DFT results

According to r²SCAN+rVV10, a Pca2_1 HfO2 (111) slab in vacuum (5 cation layers) ([001] polar axis, 1×2 in-plane supercell, 1 extra O²⁻ on the positive surface and 1 missing from the negative surface per 90 Å²) (remark: the same calculation in HSE06 missed its lab check; the k-mesh can miss a band edge) has an ionization energy (IE) from the bulk VBM at the face with positive polarization charge of 7.44 eV and an ionization energy from the bulk VBM at the negative polar surface of 7.20 eV.
At the r²SCAN+rVV10 level, an isolated slab with 8 metal-atom layers built from bulk P21/c ZrO2 in the (011) orientation (clean film held at -1.5% biaxial lattice strain) (remark: not checked against measurements; the k-mesh can miss a band edge) shows an average ionization potential of the two surfaces of 7.07 eV, an electron affinity averaged over both surfaces of 2.85 eV and a theoretical E_g (counting any surface states) of 4.21 eV.